formula & space group & case & method & remark & result \\
\hline
Mg$_{2}$NbRh$_{4}$In & P4/mmm, No. 123 & Pt at the Rh position (Pt$_{\mathrm{Rh}}$), 1 in 16 & PET-OMat-S (machine-learned potential) & - & ΔE$_{sub}$ -0.04 eV \\
Ba2N2At & C2/c & - & GGA-PBEsol & - & bulk modulus K 36 GPa \\
orpiment (diarsenic trisulfide) & - & Br at the S position (Br$_{\mathrm{S}}$) (site 1 of 3), 1 in 24 & r2SCAN+D3(BJ) & - & unit-cell edge length a 4.185 Å; lattice parameter b 9.692 Å; unit-cell parameter c 12.26 Å; ⟨d$_{NN}$⟩ (dopant site, 2-fold coordination) 2.780 Å; volume change per atom -0.551 % \\
LiZrSe2 & P-3m1 & (10-10) surface, 9.6 Å film & r²SCAN & - & surface formation energy 0.60 J/m^2 \\
TiNiAl$_{2}$ (11$\bar{2}$0) surface & P3m1, No. 156 & 5.6 Å film & BEEF-vdW & - & WF 3.93 eV \\
InPS$_{2}$Se$_{2}$ & C2, No. 5 & - & HSE & - & computed band gap 2.91 eV \\
Zr$_{2}$CoNiGe$_{2}$ & Pmc2$_{1}$, No. 26 & - & r²SCAN & - & formation energy from the elements -0.74 eV per atom \\
Na$_{2}$Li$_{2}$CaBi$_{2}$ (11$\bar{2}$0) surface & R$\bar{3}$m, No. 166 & 4.9 Å film & HSE12 & - & computed band gap 0.95 eV \\
Sc$_{6}$Bi$_{3}$TeS$_{2}$ & C2/m, No. 12 & - & r²SCAN & - & bulk modulus K 74 GPa \\
ScPd$_{2}$Cu & I4/mmm, No. 139 & - & HSE & doubtful: it includes the strain energy of another functional's geometry & formation energy from the elements -0.84 eV per atom \\
Al$_{4}$HfZr$_{2}$C$_{6}$ & R$\bar{3}$m, No. 166 & neutral Al-on-Hf antisite (Al$_{\mathrm{Hf}}$), 52-atom cell & GGA-PBEsol & - & average DOS within approximately ±0.4 eV of the Fermi level 0.190 states/eV per atom \\
CoPd$_{3}$ (11$\bar{2}$0) surface & R$\bar{3}$m, No. 166 & 5.4 Å film & SevenNet-0 (machine-learned potential) & - & surface formation energy 1.61 J/m^2 \\
Re2SSe2Te & P-1 & sheet, 2 layers & rVV10 & - & CBM depth below vacuum 4.18 eV \\
PtPdGe4 & R-3m & Au substituting for Pt, 1 in 4 & N12 & - & average DOS within approximately ±0.4 eV of the Fermi level 0.436 states/eV per atom \\
CoPt2Ge4 & C2/m & - & rev-vdW-DF2 & - & average DOS within approximately ±0.2 eV of the Fermi level 0.340 states/eV per atom \\
V2CS & R-3m & neutral S vacancy, 28-atom cell & HSE & - & average DOS within approximately ±0.4 eV of the Fermi level 0.471 states/eV per atom \\
Ti$_{2}$CrCN$_{2}$ & I4mm, No. 107 & vanadium at the Cr position, 20% V & OFR2 & not the ground state; doubtful & average DOS within approximately ±0.4 eV of the Fermi level 0.311 states/eV per atom; electron spin polarization in an energy window around E$_{F}$ -12.67 %; net spin magnetic moment per cell 7.171 μ_B; highest spin magnetic moment among all atomic sites 2.371 μ_B \\
LaRuGe$_{3}$ & I4mm, No. 107 & - & MACE-MPA-0 (machine-learned potential) & - & formation energy from the elements -0.62 eV per atom \\
SrPtIn$_{4}$ (110) surface & Cmcm, No. 63 & 13.2 Å film & HSE & doubtful: it includes the strain energy of another functional's geometry & surface formation energy 0.82 J/m^2 \\
Y$_{5}$Ga$_{2}$Sn & Fmmm, No. 69 & neutral Sn-on-Ga antisite (Sn$_{\mathrm{Ga}}$), 32-atom cell & HISS & - & average DOS within approximately ±0.4 eV of the Fermi level 0.629 states/eV per atom \\
SrIn$_{2}$I$_{4}$ (100) surface & C2/m, No. 12 & 18.2 Å film & HSE & - & ionization potential 6.11 eV \\
ZrTi$_{5}$C$_{6}$ & P4/mmm, No. 123 & neutral vacant Ti site (Va$_{\mathrm{Ti}}$) (site 2 of 3), 48-atom cell & HSE & - & average DOS within approximately ±0.4 eV of the Fermi level 0.141 states/eV per atom \\
HfCuGe$_{2}$ & P4/nmm, No. 129 & - & PET-OMat-S (machine-learned potential) & - & formation energy from the elements -0.40 eV per atom \\
ZnGeSbAs & I2$_{1}$2$_{1}$2$_{1}$, No. 24 & - & GGA-PBEsol & - & bulk modulus K 59 GPa \\